Simulation summary

Compound, Space group, System, Method, Remark, Result
zincite (zinc(II) oxide), -, "Mg substituting for Zn neighboring Ag substituting for Zn, charge 0, spin 1/2, about C1 symmetry, nucleus: O with 1 Mg at 1.92 Å, 2 Zn at 1.97 to 1.99 Å and 1 Ag at 2.09 Å, 2.09 Å from the atom with the most spin", hybrid DFT (HSE06), -, a_iso(¹⁷O) -20.7 MHz; ¹⁷O anisotropic HFCC A_aniso (A∥ = A_iso + 2A_aniso) -24.1 MHz; electric quadrupole interaction constant eQV_zz/h of O-17 -2.78 MHz; nuclear quadrupole coupling asymmetry η 0.82; site spin magnetisation (Voronoi-cell integration) 0.142 electrons; integrated s spin density inside the atomic PAW sphere 0.004 electrons
cubic gallium(III) phosphide, -, "Pd substituting for Ga, chemical potentials referenced to the elemental phases", r2SCAN with HSE06 band edges, not checked against measurements, "energy of defect formation with the Fermi level at the gap centre 1.83 eV; energetically most favorable charge state, Fermi level halfway between VBM and CBM -1 e"
CH2CH adsorbed on Rh(100), -, -, RPBE//rev-vdW-DF2, the same calculation in rev-vdW-DF2 missed its lab check, E_form using CH₄ gas and H₂ gas as references 2.16 eV
0.9 S atoms nm⁻² on initially bare CoSi₂(111) ending in a Si-Co-Si trilayer, -, "reaction H2S(g) → S(surface) + H2(g), periodic surface cell, 1.10 nm² in area", RPBE//r2SCAN+rVV10, not checked against measurements, ΔE_r averaged over coverage from 0 to this value -0.72 eV
"In-Ga-Zn oxide (amorphous, 1:1:2 metal atomic ratio)", -, "O atom (bonded to 2 In and 2 Zn; 2.41 Å from the defect) at an O vacancy (charge +2; the missing O was bonded to 1 In and 2 Zn; nearest metals Zn at 2.0 Å, Zn at 2.4 Å, In at 2.7 Å, Ga at 3.1 Å and Ga at 3.5 Å)", LAK on r2SCAN geometries, such values missed their lab check; a learned potential made the glass, nuclear quadrupole coupling constant C_Q of ¹⁷O -2.06 MHz
"In-Ga-Zn oxide (amorphous, 3:2:1 metal atomic ratio)", -, "O atom (bonded to 1 In and 2 Ga; to 2 In and 2 Ga without the defect; 1.96 Å from the defect) at an O vacancy (charge +2; the missing O was bonded to 1 In, 2 Ga and 1 Zn; nearest metals Zn at 2.4 Å, Ga at 2.5 Å, In at 2.8 Å, Ga at 2.9 Å and Ga at 3.5 Å)", LAK on r2SCAN geometries, such values missed their lab check; a learned potential made the glass, nuclear quadrupole coupling constant C_Q of ¹⁷O 4.20 MHz
pristine TiN (100) facet, -, "surface Ti atom (bonded to 5 N, and to Cl of the adsorbate; 0.1 Å above the adsorbate-free surface's top heavy atom) beside the adsorbed product of the step ZrCl4 → ZrCl3* + Cl*, θ = 0.86 nm⁻²", RPBE ΔSCF on r2SCAN+rVV10 geometries, "its lab check passed, but had no case like this; its calibration, in a metal, may not carry over; the product may have lower forms", "Ti 2p3/2 BE (vs. E_F, one-point calibration to experiment) 455.22 eV"
zinc-blende GaAs, F-43m, "Se on As's site next to a vacancy of Ga, charge -1, spin 1/2, about Cs symmetry, nucleus: As with 4 Ga at 2.45 to 2.47 Å, 4.15 Å from the atom with the most spin, mean of 2 alike", PBEsol on HSE06 geometries, probably depends on the cell's size; the isotropic part lacks core polarization; in a test radical the isotropic part was over 25% off the all-electron value, isotropic hyperfine coupling to arsenic-75 8.59 MHz; ⁷⁵As anisotropic hyperfine constant b (A∥ = a + 2b) 9.94 MHz